DFT results

PBEsol gives the (0001) surface plane of cesium cerium chloride (Cs2CeCl6) (space group P-3m1, #164) (thickness t = 6.0 Å) an E_vac − E_CBM of 5.1 eV.

r2SCAN gives the (11-20) surface of BeZn3Se4 (space group R3m) (9.7 Å film) an E_vac − E_CBM of 3.4 eV.

HSE06 gives the (11-20) surface plane of CdZn3Se2Te2 (space group R3m, #160) (thickness t = 6.3 Å) an E_vac − E_CBM of 3.4 eV.

LDA gives a freestanding sheet of tin oxide (Sn2O3) (space group C2/m, #12) (1L nanosheet) an E_vac − E_CBM of 3.7 eV.